RbBiO2 in C2/c, no spin / r2SCAN / heat of formation: -1.5 eV/atom
K₂CaHfSe₄ in #13 / r2SCAN+rVV10 / heat of formation: -1.8 eV/atom
KHg3 in Fm-3m, no spin / r2SCAN / heat of formation: -0.2 eV/atom; vs experimental value: KHg3 (phase not stated): formation enthalpy = -20 kcal/mol (298 K)
LaCuO₃ in #167 / PBE / heat of formation: -2.0 eV/atom
PrAuGe in P63mc / PBE / heat of formation: -0.8 eV/atom
monoclinic Nb₆C₅ / PBE / heat of formation: -0.6 eV/atom
K2NiO2 in Immm / r2SCAN+rVV10 / heat of formation: -1.3 eV/atom
Y2Mg5Ga2 in Amm2 / r2SCAN / heat of formation: -0.3 eV/atom
Sc₃V₂Ga₄ in #193 / PBE / heat of formation: -0.4 eV/atom
Ca4CoO5 in R-3m / r2SCAN+U+rVV10 / heat of formation: -2.9 eV/atom
MgSiAsP in #24 / r2SCAN+rVV10 / heat of formation: -0.5 eV/atom
Ca2InTaO6 in P21/c / PBE / heat of formation: -2.7 eV/atom
Rb2SnTeO6 in P-31c / r2SCAN / heat of formation: -1.6 eV/atom
Cd3MnTe4 in I-42m / r2SCAN+rVV10 / heat of formation: -0.5 eV/atom
OsGa₂As₆ in #2 / r2SCAN / heat of formation: -0.1 eV/atom
disodium metasilicate (Na₂SiO₃) in #36 / PBE0 / heat of formation: -2.4 eV/atom; vs experimental value: formation enthalpy = -1526 kJ/mol (298 K)
BeAlSiO₄F in #9 / r2SCAN / heat of formation: -3.2 eV/atom
SrOs₂Ga₂B in #123 / r2SCAN / heat of formation: -0.4 eV/atom
Li₂HfI₆ in #149 / r2SCAN+rVV10 / heat of formation: -1.2 eV/atom
MnHfF₆ in #148 / r2SCAN+U / heat of formation: -3.7 eV/atom
Na₂Lu₂FeO₅ in #12 / r2SCAN+U / heat of formation: -2.8 eV/atom
CoNiGe in #194 / r2SCAN / heat of formation: -0.1 eV/atom
Rb₃Sb₇ in #186 / r2SCAN / heat of formation: -0.3 eV/atom
AgBi₂S₃Cl in #11 / PBE / heat of formation: -0.4 eV/atom